Within r²SCAN, SrYSe$_2$F (space group P4/nmm) is found to have a splitting of the top two valence bands of 0.00 eV.
Within r²SCAN+rVV10, ZnIn3AsSe4 (space group P1) is found to have a splitting of the top two valence bands of 0.01 eV.